Calculated properties

With LDA on r²SCAN+rVV10 geometries, we obtain for an unsupported ($\bar{1}$11) nanosheet comprising 5 cationic layers of m-Hf$_{0.5}$Zr$_{0.5}$O$_2$ (P21/c) (cations ordered in alternating Hf and Zr planes, 1 H$_2$O per surface, in-plane cell area 44 Å²) (remark: not checked against measurements; sensitive to the arrangement of H) a magnitude of the vacuum-level step across the film of 0.53 eV.

With r²SCAN+rVV10, we obtain for a free-standing (001) film of 6 cation layers cut from tetragonal (P42/nmc) ZrO2 (indexed on a 3.6 × 3.6 × 5.2 Å cell, with 2 H2O taken up on each face per 26 Å² cell) (remark: not checked against measurements; the film left that phase as it relaxed, and what it became depends on the search; sensitive to the arrangement of H) a magnitude of the vacuum-level step across the film of 0.00 eV.